Within HSE06, Ni7Ag (Fm-3m) is found to have a theoretical band gap of 0.0 eV. Hg2Cd6S7Se (P3m1) was studied in HSE06, where its theoretical direct band gap equals 1.287 eV. Within HSE06, MgAu2SiS2Se2 (C2) (remark: doubtful: it relaxed to a cell whose proportions differ from the given one's by over 8%) is found to have a theoretical direct band gap of 3.336 eV and a direction-averaged hole mass mh (harmonic mean) of 0.643 m0. Within TM, MgMn2B2 (I4/mmm) is found to have a formation energy from the elements of -0.1 eV per atom.